Simulation summary

| formula | system | theory | remark | result |
|---|---|---|---|---|
| gas-phase reaction SiHCl⁻ → SiCl⁻ + H | - | ωB97M-V//ωB97X-D3(BJ) | not checked against measurements | dissociation energy at 0 K 3.07 eV |
| pair of neutral Mg and Tc atoms in vacuum | lowest electronic state found, classical scattering by the repulsive part of the potential, by centre-of-mass energy | scalar-relativistic r2SCAN | not checked against measurements | momentum-transfer cross section (at 100 eV) 3.61 Å²; momentum-transfer cross section (at 300 eV) 2.09 Å²; momentum-transfer cross section (at 1000 eV) 1.01 Å²; momentum-transfer cross section (at 3000 eV) 0.481 Å² |
| dissociation of an isolated CrS$_3$ molecule into CrS$_2$ and S⁻ upon capture of a free electron | - | r2SCAN-D4//ωB97X-D3(BJ) | not checked against measurements | thermochemical threshold energy at 0 K 1.37 eV |
| α-WCl$_6$ | - | optB88-vdW//rev-vdW-DF2 | has imaginary modes; on a k-mesh that can miss the band edges | calculated band gap 1.6 eV |